hydroxylated monoclinic HfO2(001), with 7.6 bridging OH per nm², etch step *Hf + *OH + HF(g) + NH3(g) → *Hf-F + H2O(g) + NH3(g) (HF turning OH into H2O, with NH3 as the proton's relay), 1.06 nm² supercell | r2SCAN+rVV10 (remark: not checked against measurements; a barrierless path may exist; a better way to the gas may need less; a higher saddle may lie on the way; the saddle covers only a later part of the step) | Ea,overall (largest rise from any state to a later one, incl. desorption): 2.54 eV
amorphous SiO2 with 1.4 × 10¹⁴ free OH groups/cm², etch step (*O)3Si(OH) + HF(g) + NH3(g) → (*O)2SiF(OH) + *OH + NH3(g) (HF breaking the Si-O back bond, with NH3 as the proton's relay), at the silicon atom originally bound to oxygen at 1.62, 1.63, 1.65 and 1.66 Å, with the 1.66 Å bond being cleaved, 1.45 nm² slab model | r2SCAN+rVV10 (remark: this method missed its lab check on barriers; a higher saddle may lie on the way; one patch of a glass that a learned potential made; one site of one small amorphous model; other bonds change too; the saddle covers only a later part of the step; the saddle may be that of another motion; the surface is metastable, as it has a lower form) | effective activation energy Ea,eff (largest rise from any state to any subsequent state, desorption included): 0.80 eV
Ru(0001) whose terrace holds 4.0 I atoms per nm², etch step *RuI + *I → RuI2(g) (the Ru is an adatom, and takes I from the terrace), 1.01 nm² supercell | rev-vdW-DF2//r2SCAN+rVV10 (remark: not checked against measurements; its electronic state is in doubt; the open-shell product is less sure) | Ea,overall (largest rise from any state to a later one, incl. desorption): 5.73 eV